PBEsol gives HfZnCu2S4 (I-42m) (ε_biax = +1.6% in the (001) plane, all other strains zero) a lowest optical phonon at the zone centre (negative if imaginary) of 65.21 cm⁻¹. PBEsol gives Cu2ScMg (Fm-3m) (biaxially strained by -2% in the (111) plane) a lowest optical phonon at the zone centre (negative if imaginary) of 92.91 cm⁻¹. PBEsol gives TlY2CsS4 (P-6m2) (lattice parameters set to CsY2TlSe4 values) a lowest optical phonon at the zone centre (negative if imaginary) of 27.71 cm⁻¹. r2SCAN gives 2H-InAs (uniaxial strain ε = +1% along [11-20]) a lowest optical phonon at the zone centre (negative if imaginary) of 42.00 cm⁻¹.